{"compound": "tetragonal SrHfO3", "space_group": "I4/mcm", "method": "PBE", "ρ_calc [g/cm^3]": 7.457, "nearest-neighbor distance averaged over all atoms [angstrom]": 2.199, "unit-cell edge length a [angstrom]": 5.789, "lattice parameter c [angstrom]": 8.350, "average distance from the Hf site to its 6 nearest neighbors [angstrom]": 2.093, "lab value": "SrHfO3 (orthorhombic perovskite, Pnma): density = 7.6 g/cm³"}